DFT results

tetragonal Cr2WTiC2 (space group P4mm), +1.5% uniaxial strain along [110] | vdW-DF-cx | density of states within about 0.2 eV of the Fermi level 0.596 states/eV per atom
orthorhombic AgMo (space group Cmmm), +1.5% uniaxial strain along [100] | DFT (PBE) | density of states within about 0.2 eV of the Fermi level 0.687 states/eV per atom | mean Fermi velocity 5.646 10⁵ m/s
SnVTe4, isolated sheet | vdW-DF-cx (remark: doubtful) | density of states within about 0.2 eV of the Fermi level 0.458 states/eV per atom
hexagonal BiInCo4 (space group P-6m2) | SCAN | density of states within about 0.2 eV of the Fermi level 1.415 states/eV per atom | spin polarisation near the Fermi level -77.78 % | largest spin moment on one atom 1.758 μB
monoclinic Pd2Co2GeSi3 (space group Pm), on the lattice of Co2Ni2GeSi3 | DFT (PBE) | density of states within about 0.2 eV of the Fermi level 0.257 states/eV per atom
cubic AuMgN (space group F-43m) | DFT (PBE) | density of states within about 0.2 eV of the Fermi level 0.292 states/eV per atom | mean Fermi velocity 3.087 10⁵ m/s
orthorhombic PdCoSbAs (space group Pmm2) | DFT (PBEsol) | density of states within about 0.2 eV of the Fermi level 0.569 states/eV per atom
tetragonal Ru2LaGe2 (space group I4/mmm), on the lattice of HoRu2Ge2 | r2SCAN meta-GGA | density of states within about 0.2 eV of the Fermi level 0.397 states/eV per atom
orthorhombic WZrGe (space group Ima2) | DFT-LDA | density of states within about 0.2 eV of the Fermi level 0.523 states/eV per atom
cubic Mo4ZrHf (space group F-43m), at 10 GPa | r2SCAN meta-GGA | density of states within about 0.2 eV of the Fermi level 0.488 states/eV per atom
Ag6InSi (space group P4/mmm), +1% biaxial strain in the (001) plane | DFT (PBE) | density of states within about 0.2 eV of the Fermi level 0.305 states/eV per atom | energy relative to the unstrained cell 0.442 meV/atom | mean in-plane stress, positive in tension 0.434 GPa
hexagonal Ga2Cu4Zr3 (space group P-62m) | TPSS | density of states within about 0.2 eV of the Fermi level 0.540 states/eV per atom